{"compound": "Ta3Nb2Si2C3", "space_group": "Imm2", "method": "r²SCAN", "remark": "doubtful: it includes the strain energy of another functional's geometry", "excess enthalpy over a mechanical mixture of Immm Ta3Nb2C5 and Immm Ta3Nb2Si5 [meV per atom]": 296.7}